First-principles data

P at the Σ3 (111)[1-10] symmetric tilt grain boundary of bcc W, one solute atom per 0.70 nm²
functional: r2SCAN meta-GGA
remark: not checked against measurements
surface binding energy of the solute relative to a substitutional site in bulk W, negative for binding, at the most stable site on either fracture surface: -3.76 eV